{"formula": "Si0.5Ge0.5(100)(2×1) with two H per dimer (one on each atom)", "case": "etch step H2O2(g) → H2O (near the surface, with no covalent bond to it) + O (on the site's neighbour Si and a further Ge), with the surface's Si-Ge parted (the first reaction of H2O2 near the Si-Si back bond of (*Ge)(*GeH)(*Si)SiH), at a site with one Si that starts bonded to Si at 2.36, Si at 2.36, Si at 2.39 and Ge at 2.41 Å, 1.22 nm² cell", "xc": "transition-state theory on r2SCAN+rVV10", "remark": "this method missed its lab check on barriers; another bond may react more easily; one random arrangement of the alloy", "log₁₀[r(1 Torr, 25 °C)/s⁻¹] for reaction from the gas phase (r per free site)": -3.8, "log₁₀[r(1 Torr, 250 °C)/s⁻¹] for reaction from the gas phase (r per free site)": -0.9, "log₁₀[r(1 Torr, 600 °C)/s⁻¹] for reaction from the gas phase (r per free site)": 0.8, "log₁₀[k(25 °C)/s⁻¹] for reaction from the adsorbed complex": 1.5, "log₁₀[k(250 °C)/s⁻¹] for reaction from the adsorbed complex": 6.3, "log₁₀[k(600 °C)/s⁻¹] for reaction from the adsorbed complex": 8.8}
{"formula": "Si(111) with a full layer of H, one on each top Si atom", "case": "etch step (*Si)SiF3 + HF(g) → *SiH + SiF4(g) (HF breaking the last Si-Si back bond), 1.15 nm² cell", "xc": "transition-state theory on r2SCAN+rVV10", "remark": "this method missed its lab check on barriers", "log10 of the rate of passing over the activation barrier in s⁻¹ per available site, gas reactant at 1 Torr, 25 °C": -16.1, "log10 of the rate of passing over the activation barrier in s⁻¹ per available site, gas reactant at 1 Torr, 250 °C": -8.1, "log10 of the rate of passing over the activation barrier in s⁻¹ per available site, gas reactant at 1 Torr, 600 °C": -3.8, "log10 of the rate coefficient in s⁻¹ for crossing the activation barrier from the adsorbed state, 25 °C": -10.2, "log10 of the rate coefficient in s⁻¹ for crossing the activation barrier from the adsorbed state, 250 °C": -1.0}
{"formula": "(101) surface of α-cristobalite SiO2 with a single-silanol density of 4.9 nm⁻²", "case": "etch step (*O)2SiCl2 + HF(g) → (*O)SiCl2F + *OH (HF breaking the Si-O back bond; once the site has reacted with 1 HCl), 1.63 nm² cell", "xc": "transition-state theory on RPBE//r2SCAN+rVV10", "remark": "r2SCAN+rVV10 missed its lab check on barriers", "log₁₀[r(1 Torr, 25 °C)/s⁻¹] for reaction from the gas phase (r per free site)": -20.8, "log₁₀[r(1 Torr, 250 °C)/s⁻¹] for reaction from the gas phase (r per free site)": -11.0, "log₁₀[r(1 Torr, 600 °C)/s⁻¹] for reaction from the gas phase (r per free site)": -5.6, "log₁₀[k(25 °C)/s⁻¹] for reaction from the adsorbed complex": -15.9, "log₁₀[k(250 °C)/s⁻¹] for reaction from the adsorbed complex": -3.9, "log₁₀[k(600 °C)/s⁻¹] for reaction from the adsorbed complex": 2.4}
{"formula": "H/Ge(110) surface, H-covered everywhere but the reaction site", "case": "reaction SiCl4(g) → SiCl3* + Cl* (dissociative adsorption) at two bonded surface atoms (bare Ge and bare Ge), 1.36 nm² cell", "xc": "transition-state theory on rev-vdW-DF2//r2SCAN+rVV10", "remark": "r2SCAN+rVV10 missed its lab check on barriers", "log10 of the gas-surface reaction rate in s⁻¹ per free site at a reactant gas pressure of 1 Torr and 300 °C": -2.2, "log10 of the gas-surface reaction rate in s⁻¹ per free site at a reactant gas pressure of 1 Torr and 400 °C": -1.7, "log10 of the gas-surface reaction rate in s⁻¹ per free site at a reactant gas pressure of 1 Torr and 500 °C": -1.2, "lg(k/s⁻¹), adsorbed state → TS, at 300 °C": 6.2, "lg(k/s⁻¹), adsorbed state → TS, at 400 °C": 7.0, "lg(k/s⁻¹), adsorbed state → TS, at 500 °C": 7.6}